DFT results

gas-phase dissociation PhCOOH → C7H5O (SMILES O=[C]c1ccccc1) + OH, parent molecule: benzoic acid
functional: B2GP-PLYP-D3(BJ)//ωB97X-D3(BJ)
remark: not checked against measurements
energy required to break the bond at T = 0 K: 4.58 eV

the reaction MoO(PhEt)* → MoO* + PhEt* on Mo(321), PhEt: ethylbenzene
functional: r2SCAN+rVV10//rev-vdW-DF2
remark: this method puts whole depositions too far uphill
ΔrE for separately adsorbed species: 0.05 eV